Au1 Cu1 Se4 (space group P2₁/m), free holes; HSE06+SOC; largest ratio of power factor to scattering time at 600 K with a thermopower of at least 100 μV/K in magnitude: 15 ×10¹⁰ W/(m K² s)
As6 Ba2 Cu7 O24 (space group P1̄), at 300 kelvin; DFT (r2SCAN); median mean free path Λ of thermal energy carriers: 30 nm; median v_g (heat carriers): 2.5 km/s; median phonon scattering time for heat-carrying modes: 11 ps